Calculated properties

Within DFT-PBEsol, Rb2K2AlGa3H16 in Fmmm (remark: doubtful: the cell and its end members may not have kept one structure) is found to have a ΔE_mix vs. Cmmm RbKAl2H8 and Cmmm RbKGa2H8 of 1.502 meV per atom.